Simulation summary

Task: estimate the r²SCAN+rVV10//rev-vdW-DF2 result for BH3* → BH2* + H* on Ru(0001) precovered with 5.9 Cl/nm² (surface cell area 1.02 nm²) (remark: the same calculation in rev-vdW-DF2 missed its lab check on clean surfaces' barriers; any barrier to entering the layer is left out).
Answer: transition-state energy referenced to the vapour-phase reactant -2.17 eV

Task: estimate the HSE06-D3(BJ)//r²SCAN+rVV10 result for the reaction [C2H3O2]* + WCl5 → Cl* + [C2H3O2]WCl4 at a full inhibitor layer of acetic acid (bound by AcOH + OH* → C2H3O2* + H2O; 3.4 per nm²) on a-SiO2 with a surface OH coverage of 4.1 per nm² (1.45 nm² supercell) (remark: not checked against measurements; an unconfirmed saddle; one patch of a glass that a learned potential made; the slab has a lower form).
Answer: transition-state level, with the zero of energy at the separated reactants 0.55 eV and surface reaction barrier starting from the adsorbed state 1.83 eV